DFT results

crystal & symmetry & case & functional & remark & principal ²⁹Si hyperfine value (smallest in size) [MHz] & principal ²⁹Si hyperfine value (middle in size) [MHz] & principal ²⁹Si hyperfine value (largest in size) [MHz] \\
\hline
zinc-blende SiGe & F-43m & Cd on Si's site, an ordered alloy, charge -1, spin 1/2, about Cs symmetry, nucleus: Si with 4 Ge at 2.38 to 2.41 Å, 6.24 Å from the atom with the most spin & HSE06 & sensitive to the k-mesh; the isotropic part lacks core polarization & -4.66 & -4.85 & -14.0 \\
4H-SiC & - & S$_\text{C}$–Vac$_\text{C}$ complex, 4H polytype, charge +1, spin 1/2, on the hexagonal site of C and the quasi-cubic site of C, about Cs symmetry, nucleus: Si with 4 C at 1.87 to 1.90 Å, 3.07 Å from the atom with the most spin, mean of 2 alike & HSE06 & rough, as it's sensitive to the k-mesh; the isotropic part lacks core polarization & -3.01 & -3.41 & -10.7 \\